Simulation summary

crystal; symmetry; functional; result
Pt₇Rh₂La₃; No. 166; r2SCAN meta-GGA; "G 55.3 GPa; elastic modulus 150 GPa; Poisson ratio 0.35; density ρ 14.4 g/cm^3; K 169 GPa; universal elastic anisotropy index 0.66"
VMoB3; Cmcm; r2SCAN meta-GGA; "3d-projected electron count per V site in the occupied bands 3.9; band center ε_3d − EF of occupied V states -2.75 eV; 4d-projected electron count per Mo site in the occupied bands 5.1; band center ε_4d − EF of occupied Mo states -4.52 eV; 2p-projected electron count per B site in the occupied bands 2.5; band center ε_2p − EF of occupied B states -6.04 eV"